| Crystal | Space group | System | Method | Remark | Result | experiment |
|---|---|---|---|---|---|---|
| (100) MnP-type WP surface | - | film 5.8 angstroms in thickness | GGA-PBEsol | doubtful: it includes the strain energy of another functional's geometry | surface formation energy 2.50 J m⁻² | - |
| (110) GeSe<sub>2</sub> surface | Pa-3 | film 9.6 angstroms in thickness | r²SCAN | - | calculated bandgap energy 0.67 eV | bulk GeSe2 (amorphous): optical gap 2.1 eV (298 K) |
| Sn<sub>2</sub>Sc<sub>2</sub>Te<sub>5</sub> | Cm | - | PET-MAD-S 1.6 (machine-learned potential) | - | cell volume per atom 31.8 Å3/atom | - |
| Cs3RbBr2I2 | R-3m | neutral I vacancy, 32-atom cell | GGA-PBEsol | - | average outward breathing displacement of the defect's nearest neighbours -0.022 angstrom; displacement d<sub>max</sub> of the most displaced host atom 0.041 angstrom | - |
| Sb<sub>2</sub>S<sub>3</sub> | C2/m | magnesium at the antimony position (Mg<sub>Sb</sub>) (3-fold site), sublattice concentration 1/12 | r2SCAN+D3(BJ) | - | calculated largest spacing between adjacent energy levels near the Fermi level 1.140 eV; calculated occupied-unoccupied gap 0.000 eV | undoped Sb2S3 (Pnma): band gap 1.7 eV (0 K) |
| (11-20) K<sub>4</sub>BePAs surface | R3m | film 11.3 angstroms in thickness | HSE | - | calculated bandgap energy 1.07 eV | - |
| hexagonal WO3 | P6/mmm | (11-20) surface, 12.4 Å film | HSE | - | calculated bandgap energy 1.86 eV | WO3 (hexagonal, P6/mmm): optical gap 3.17 eV (nanostructure, hydrothermal nanosheet film grown with 20% ethanol, UV-Vis Tauc plot) |
| (100) ThCo<sub>2</sub>Si<sub>2</sub> surface | I4/mmm | film 6.0 angstroms in thickness | GGA-PBEsol | - | average nearest-neighbour interatomic distance 2.367 angstrom; slab thickness d between the centres of the outermost atoms 4.098 angstrom; shortest interatomic distance 2.152 angstrom | - |
| (010) GeCSi<sub>6</sub> surface | Cm | film 3.7 angstroms in thickness | LDA | - | calculated smallest valence-to-conduction band gap at the same k-point 0.837 eV | - |
| (110) half-Heusler YPtBi surface | - | film 11.9 angstroms in thickness | GGA-PBE | - | electron affinity 3.60 eV | - |
| (110) MgHg<sub>2</sub> surface | I4/mmm | film 5.5 angstroms in thickness | GGA-PBEsol | - | workfunction 3.36 eV | - |
| (11-20) Ge<sub>2</sub>SiC surface | P3m1 | film 7.1 angstroms in thickness | GGA-PBE | doubtful: it includes the strain energy of another functional's geometry | surface formation energy 0.45 J m⁻² | - |
| Ga<sub>3</sub>AlP<sub>3</sub>Sb | Cm | - | GGA-PBE | - | cell volume per atom 23.0 Å3/atom | - |
| (11-20) ScGaN<sub>2</sub> surface | R-3m | film 6.2 angstroms in thickness | LDA | - | calculated bandgap energy 1.09 eV | - |
| LiAg2Cu2Cl5 | Cm | - | GGA-PBEsol | - | mass per unit volume 4.182 g/cm³; average nearest-neighbour interatomic distance 2.353 angstrom; a-axis lattice constant 13.22 angstrom; cell parameter along the b axis 4.008 angstrom; c 9.120 angstrom; β angle of the conventional unit cell 120.0 degrees | - |
| Ti<sub>3</sub>W<sub>3</sub>Al<sub>2</sub>C<sub>4</sub> | P-3m1 | - | r²SCAN | - | DOS near E<sub>F</sub> (about ±0.4 eV) 0.393 states/eV per atom | - |
| (100) GaAl<sub>2</sub>N<sub>2</sub>As surface | I-4m2 | film 10.1 angstroms in thickness | r²SCAN | - | DOS near E<sub>F</sub> (about ±0.2 eV) 0.100 states/eV per atom | - |
| Cs2CdCl3F | I4mm | - | SevenNet-l3i5 (machine-learned potential) | - | cell volume per atom 33.2 Å3/atom | - |
| Sn<sub>2</sub>SeS<sub>3</sub> | - | nanosheet | LDA | - | E<sub>vac</sub> − E<sub>VBM</sub> 6.67 eV | - |
| AlGa2Nb3N8 | Pm | - | SevenNet-l3i5 (machine-learned potential) | - | cell volume per atom 14.8 Å3/atom | - |
| Ti<sub>2</sub>N<sub>2</sub>ClBr | R3m | nanosheet, 1 monolayer | PET-OMat-S+D3(BJ) (machine-learned potential) | - | ΔE<sub>f</sub> -1.58 eV/atom | - |
| (11-20) MoRu surface | P-6m2 | film 8.2 angstroms in thickness | GGA-PBEsol | - | workfunction 4.25 eV | - |
| HfGeSi4N8 | I-4 | - | GGA-PBEsol | - | mass per unit volume 5.270 g/cm³; average nearest-neighbour interatomic distance 1.767 angstrom; a-axis lattice constant 6.738 angstrom; c 6.600 angstrom; average distance from Ge to its 4 nearest neighbors 1.895 angstrom; average distance from Hf to its 4 nearest neighbors 1.997 angstrom | - |
| Li<sub>4</sub>Mg<sub>2</sub>SiGeO<sub>8</sub> | Pm | - | GGA-PBEsol | - | cell volume per atom 10.5 Å3/atom | - |
| (0001) Ni<sub>3</sub>Sn surface | P6<sub>3</sub>/mmc | film 4.2 angstroms in thickness | PET-OMat-S (machine-learned potential) | - | surface formation energy 1.33 J m⁻² | - |
| Pd<sub>3</sub>Sb<sub>4</sub> | C2/m | - | WC | - | ΔE<sub>f</sub> -0.32 eV/atom | - |
| (111) LiGa<sub>3</sub> surface | Pm-3m | film 7.0 angstroms in thickness | GGA-PBEsol | doubtful | DOS near E<sub>F</sub> (about ±0.2 eV) 0.366 states/eV per atom | - |
| (11-20) O3-NaCoO<sub>2</sub> surface | - | film 4.3 angstroms in thickness | GGA-PBEsol | - | workfunction 3.42 eV | - |
| (10-10) ZrN surface | P6<sub>3</sub>/mmc | film 8.2 angstroms in thickness | PET-OMAD-S (machine-learned potential) | - | surface formation energy 2.14 J m⁻² | - |
| SnSi<sub>2</sub>O<sub>6</sub> | C2 | indium at the tin position (In<sub>Sn</sub>), sublattice concentration 1/4 | LDA | - | total spin moment per cell 1 Bohr magnetons; largest atomic spin magnetic moment 0.139 Bohr magnetons | - |
| rutile TiO2 | P42/mnm | (100) surface, 11.5 Å film | optB86b-vdW | - | calculated bandgap energy 2.09 eV | bulk TiO2 (rutile, P42/mnm): band gap 3.0 eV (direct) |
| HfTi<sub>2</sub>VO<sub>8</sub> | Cmm2 | gallium at the titanium position (Ga<sub>Ti</sub>) (site 2 of 2), sublattice concentration 1/4 | r²SCAN | - | a-axis lattice constant 6.406 angstrom; cell parameter along the b axis 6.699 angstrom; c 6.096 angstrom; mean distance between the dopant and its 6 nearest neighbours 1.993 angstrom; relative change in mean atomic volume 1.018 % | - |